DFT results

| formula | symmetry | system | theory | remark | total magnetic moment per atom [μ_B/atom] | lab value |
|---|---|---|---|---|---|---|
| Ni2PtCoN | P4/mmm | - | AM05 | not the ground state | 0.00 | - |
| CoNiIn2 | P4/mmm | - | PBEsol+SOC | - | 0.19 | - |
| ReAg8 | I4/mmm | on the lattice of RePt8 | AM05 | - | 0.15 | - |
| MnSi2 | P6222 | - | r2SCAN+SOC | - | 0.33 | - |
| FeMn3Co4 | Im-3m | - | LDA | - | 2.10 | - |
| Co4WMoAl6 | I4/mmm | on the lattice of Ti6MoWCo4 | PBEsol | - | 0.17 | - |
| CoPt7Ge2 | Cm | - | PBEsol | - | 0.20 | - |
| Ni2RuCo3Sc6 | I4mm | - | PBEsol+SOC | - | 0.07 | - |
| Mn2EuP2 | P-3m1 | on the lattice of EuMn2As2 | r2SCAN+SOC | - | 2.53 | - |
| Ga3Co4Mn | R-3m | -2.4% biaxial strain in the (0001) plane | LDA | - | 0.55 | - |
| AlB2-type manganese diboride | - | - | rSCAN | - | 0.00 | saturation moment per atom 0.19 μB (per Mn atom, corrected for Mn3B4 impurity) |
| BiMn2S | C2/m | - | optB88-vdW | - | 2.06 | - |
| CaV2O5 | Pmmn | - | SOGGA | - | 0.00 | - |
| Er2Ni2Al | Immm | - | WC | - | 0.97 | - |
| Ti2Ba3Se6 | I4/mmm | - | r²SCAN | doubtful | 0.16 | - |
| MoCs2F5 | P4/mmm | +1.5% biaxial strain in the (001) plane | r2SCAN+SOC | not the ground state | 0.37 | - |
| VBa2O4 | I4/mmm | +3% biaxial strain in the (100) plane | r²SCAN | - | 0.14 | - |
| MnMgO3 ilmenite | - | - | AM05+SOC | not the ground state | 0.60 | - |
| BiTiSe2 | P-6m2 | - | LDA (VWN) | - | 0.05 | - |
| VAgBaRbSe4 | I-4 | - | r2SCAN+rVV10 | - | 0.12 | - |
| FeAlSr6O2 | Fm-3m | -1.5% uniaxial strain along [111], other dimensions held | LDA | - | 0.22 | - |
| corundum-type divanadium trioxide | R-3c | -3.6% biaxial strain in the (10-10) plane | OFR2 | - | 0.80 | - |
| InNiPt2 | P4/mmm | - | PBEsol | - | 0.15 | - |
| MnZnO2 | P-4m2 | - | MS1 | - | 1.25 | - |
| FeCa2O3 | Immm | - | PBEsol+SOC | not the ground state | 0.00 | - |
| Co4AlInGaGe | Pmm2 | - | HSE06 | - | 0.47 | - |
| NiPt2Fe | P4/mmm | +1% biaxial strain in the (001) plane | r2SCAN+SOC | - | 1.28 | - |
| NiMg2O3 | Immm | -0.5% uniaxial strain along [100] | HSE06 | - | 0.00 | - |
| Ti2NiAg | Fm-3m | on the lattice of Sc2NiAg | LDA | - | 0.00 | - |
| InAg2Sm | I4/mmm | - | HISS | - | 0.00 | - |
| ErSi2 | P6/mmm | - | PBEsol+SOC | not the ground state | 0.71 | - |
| PdCu5Ti2 | I4/mmm | - | HSE06 | - | 0.47 | - |